monoclinic Zr3BeB5 (P2/m, monoclinic) by r2SCAN → formation energy per atom -0.94 eV per atom
RuSe (P63/mmc) by r2SCAN → formation energy per atom -0.02 eV per atom
orthorhombic thallium tribromide (Cccm, orthorhombic) by r2SCAN → formation energy per atom -0.59 eV per atom; vs lab value: TlBr3 (phase not stated): formation enthalpy -59 kcal/mol (298 K)
cubic MgCuGe (F-43m, cubic) by PBEsol → formation energy per atom -0.15 eV per atom
hexagonal MgTi2C (P63/mmc, hexagonal) by PBEsol → formation energy per atom -0.50 eV per atom
monoclinic CsNaSn2Sb2 (Pm, monoclinic) by r2SCAN+rVV10 → formation energy per atom -0.27 eV per atom
Sc2Zr2GeO6(BO3)2 (C2) by r2SCAN → formation energy per atom -3.11 eV per atom
tetragonal AgZnAuSiTe4 (I-4, tetragonal) by HSE06+D3 → formation energy per atom -0.16 eV per atom
hexagonal thallium(I) orthovanadate (P63, hexagonal) by r2SCAN+rVV10 → formation energy per atom -1.69 eV per atom
hexagonal calcium tellurite (P63mc, hexagonal) by r2SCAN → formation energy per atom -2.06 eV per atom; vs lab value: CaTeO3 (phase not stated): formation enthalpy -1123 kJ/mol
Cu3TaTe4 (Fmm2) by r2SCAN → formation energy per atom -0.25 eV per atom
trigonal Cs2Ag3 (P-3m1, trigonal) by PBEsol → formation energy per atom 0.04 eV per atom
orthorhombic Nb3MoC4 (Cmmm, orthorhombic) by r2SCAN → formation energy per atom -0.44 eV per atom
tetragonal Cu2Ga4Bi (I4/mmm, tetragonal) by PBEsol → formation energy per atom -0.04 eV per atom
monoclinic Mn2Sb2S5 (C2/m, monoclinic) by r2SCAN+rVV10 → formation energy per atom -0.59 eV per atom
rhombohedral MgSiTe3 (R-3, rhombohedral) by r2SCAN+rVV10 → formation energy per atom -0.37 eV per atom
cubic Sc3ZnC (Pm-3m, cubic) by r2SCAN → formation energy per atom -0.51 eV per atom
Be2SiS4 (I-4) by r2SCAN → formation energy per atom -0.97 eV per atom
trigonal MgTi2N3 (P-3m1, trigonal) by r2SCAN → formation energy per atom -1.70 eV per atom
trigonal Sb4As2Te3 (P-3m1, trigonal) by r2SCAN+rVV10 → formation energy per atom -0.04 eV per atom
orthorhombic ordered In0.5Ga0.5N (Pmc21, orthorhombic) by r2SCAN+rVV10 → formation energy per atom -0.40 eV per atom
tetragonal MgPt2Be2 (P4/mbm, tetragonal) by r2SCAN → formation energy per atom -0.79 eV per atom
hexagonal Zr4AlC3 (P63/mmc, hexagonal) by r2SCAN+rVV10 → formation energy per atom -0.91 eV per atom
tetragonal ZnGa2SnN4 (I-42m, tetragonal) by HSE06 → formation energy per atom -0.24 eV per atom
tetragonal K2Pd3Te4 (P4/nmm, tetragonal) by HSE06 → formation energy per atom -0.68 eV per atom
alpha-mercuric sulfide (P3121, trigonal) by r2SCAN → formation energy per atom -0.24 eV per atom; vs lab value: formation enthalpy -58.2 kJ/mol (298 K, red form)
orthorhombic ZnPbP8 (Cmcm, orthorhombic) by r2SCAN → formation energy per atom -0.02 eV per atom
hexagonal NaTaSe2 (P63/mmc, hexagonal) by r2SCAN → formation energy per atom -1.10 eV per atom
hexagonal CaGeSeO6 (P-6c2, hexagonal) by r2SCAN → formation energy per atom -1.73 eV per atom
(SF3)(BF4) (Pnma) by r2SCAN → formation energy per atom -2.36 eV per atom; vs lab value: (SF3)(BF4) (phase not stated): formation enthalpy -2025 kJ/mol (298 K)
rhombohedral La7Mo7O30 (R3, rhombohedral) by r2SCAN+U → formation energy per atom -2.84 eV per atom
rhombohedral KBiTi2O6 (R3, rhombohedral) by r2SCAN → formation energy per atom -2.64 eV per atom